Computed values

intermetallic WPd6Zn (space group P4/mmm), gold substituting for palladium (next to 8 Pd, 2 W and 2 Zn), on 1 of 24 sublattice sites; PBEsol; DOS near EF (about ±0.4 eV) 0.502 states/eV per atom
In8P6AsSb (space group Amm2), neutral indium monovacancy (next to 4 P), 32-atom cell, μi = μi(pure element); r2SCAN; energy of formation 4.7 eV
AlGa3S4I4 (space group Cm); LDA; calculated bandgap energy 0.9 eV
intermetallic Y2NiIn (110) (space group P4/mmm), slab thickness = 7.2 Å; LDA; DOS near EF (about ±0.2 eV) 0.865 states/eV per atom
lutetium scandium tantalum oxide (LuScTa2O8) (space group P2), neutral oxygen monovacancy (next to 1 Lu, 1 Sc and 1 Ta), 24-atom cell, μi = μi(pure element); PBEsol; energy of formation 6.9 eV
intermetallic Cu2In3 (space group P-3m1), zinc substituting for indium (11-fold site), on 1 of 18 sublattice sites; PBEsol; substitution energy -0.1 eV
Sr2Au3Bi (space group Fmmm), neutral Au vacancy (site 2 of 2), 36-atom cell, from the pure elements; HSE06 (remark: doubtful: it includes the strain energy of another functional's geometry); energy of formation 0.9 eV
strontium silver oxide (SrAgO2) (space group C2/m); SevenNet-l3i5 (machine-learned potential); Hill-averaged shear modulus GH 30.27 GPa; Young's modulus E in the Hill approximation 80.12 GPa; Poisson's ratio (Voigt–Reuss–Hill average) 0.324; longitudinal acoustic velocity (polycrystalline average) 4.435 km s⁻¹; polycrystalline transverse sound velocity 2.265 km s⁻¹; ΘD (elastic) 299.8 K
intermetallic Hf3NbAl2 (10-10) (space group P-3m1), slab thickness = 8.3 Å; PBEsol; calculated bandgap energy 0.0 eV
lanthanum rhodium aluminum silicide (LaRhAl4Si2) (space group P4/mmm), neutral carbon at an interstitial site, periodic cell with 32 atoms; HSE06; DOS near EF (about ±0.4 eV) 0.215 states/eV per atom
LaMnOTe2 (space group C2/m); r²SCAN+rVV10 (remark: not the ground state); DOS near EF (about ±0.4 eV) 0.207 states/eV per atom; highest spin magnetic moment among all atomic sites 4.159 μB
NaH2I (space group P21/m); r²SCAN+D3(BJ); formation energy from the elements -0.8 eV atom⁻¹